Calculated properties

r2SCAN+rVV10 predicts that a Cl atom (in Cl5Si2; bonded to Si; one of 5 alike) of the adsorbed product of the step O-H* + Si2Cl6 → O-Si(SiCl3)Cl2* + HCl (SiCl3 = trichlorosilyl) on (110) surface of GaAs with one OH group bound to each outermost gallium atom and one hydrogen atom to each outermost arsenic atom (coverage 0.74 per nm²) (remark: the surface is metastable, as it has a lower form; the product may have lower forms) has a d(Cl–Si) of 2.04 Å and a perpendicular height above the outermost heavy atom of the adsorbate-free substrate of 4.8 Å.

r2SCAN+rVV10 gives a Cl atom (in Cl3Si; bonded to Si; one of 3 alike) of reacted SiCl4 (split into Cl3Si (on O) and Cl (on La)) on hydroxylated hexagonal La2O3(0001), with 10.0 OH per nm² (coverage 0.83 per nm²) (remark: one of several forms of this termination; the surface is metastable, as it has a lower form; other products may be lower) a d(Cl–Si) of 2.05 Å and a perpendicular height above the outermost heavy atom of the adsorbate-free substrate of 2.6 Å.

r2SCAN+rVV10 predicts that a Cl atom (in Cl3Si; bonded to Si; one of 3 alike) of reacted SiCl4 (split into Cl3Si (on C) and Cl (on C)) on bare diamond(100), with symmetric dimers (2×1) (coverage 0.99 per nm²) (remark: other products may be lower) has a d(Cl–Si) of 2.04 Å and a perpendicular height above the outermost heavy atom of the adsorbate-free substrate of 2.3 Å.

r2SCAN+rVV10 gives a Cl atom (in ClHSi; bonded to Si) of reacted SiH3Cl (split into ClH2Si (on Co) and H (on Co)) on pristine cobalt (0001) substrate (coverage 1.19 per nm²) (remark: other products may be lower) a d(Cl–Si) of 2.04 Å and a perpendicular height above the outermost heavy atom of the adsorbate-free substrate of 3.8 Å.

r2SCAN+rVV10 gives a Cl atom (in Cl4Si2; bonded to Si) of the adsorbed product of the step O-H* + O-Si(SiCl3)Cl2* → (O)2Si(SiCl3)Cl* + HCl (earlier: Si2Cl6 binds at O-H and loses Cl as HCl; SiCl3 = trichlorosilyl) on hydroxylated α-Al2O3(0001), with 15.3 bridging OH per nm² (coverage 0.73 per nm²) (remark: the product may have lower forms) a d(Cl–Si) of 2.09 Å and a perpendicular height above the outermost heavy atom of the adsorbate-free substrate of 2.5 Å.

r2SCAN+rVV10 gives a surface Cl atom (bonded to Si, and to Al of the adsorbate; 0.2 Å below the adsorbate-free surface's top heavy atom) beside reacted AlHMe2 (split into CH4AlCl (with Cl from the slab, on Cl) and CH3 (on Si)) on (2×1)-reconstructed Si(100) surface with each dimer atom capped by one Cl (coverage 0.85 per nm²) (remark: other products may be lower) a d(Cl–Si) of 2.14 Å and a bond length between surface Cl and adsorbate Al of 2.50 Å.

r2SCAN+rVV10 gives a Cl atom (in ClH2Si; bonded to Si) of the adsorbed product of the step SiH2Cl2 → SiH2Cl* + Cl* on pristine tantalum (110) substrate (coverage 0.81 per nm²) (remark: the product may have lower forms) a d(Cl–Si) of 2.05 Å and a perpendicular height above the outermost heavy atom of the adsorbate-free substrate of 3.9 Å.

r2SCAN+rVV10 predicts that a Cl atom (in C2H6ClSi; bonded to Si, and to Ir of the surface) of reacted SiMe2Cl2 (split into C2H6ClSi (on Ir and O) and Cl (on Ir)) on Ir(111) slab with a p(2×2) array of O adatoms in threefold fcc positions (¼ monolayer) (coverage 0.98 per nm²) (remark: other products may be lower) has a d(Cl–Si) of 2.19 Å, an interatomic distance of the Cl-Ir bond (adsorbate to substrate) of 2.48 Å and a perpendicular height above the outermost heavy atom of the adsorbate-free substrate of 1.3 Å.

r2SCAN+rVV10 predicts that a Cl atom (bonded to Si of the surface) of reacted HCl (split into Cl (on Si) and H (on N)) on beta-Si3N4 (10-10) (clean surface) (coverage 0.76 per nm²) (remark: other products may be lower) has an interatomic distance of the Cl-Si bond (adsorbate to substrate) of 2.04 Å and a perpendicular height above the outermost heavy atom of the adsorbate-free substrate of 2.5 Å.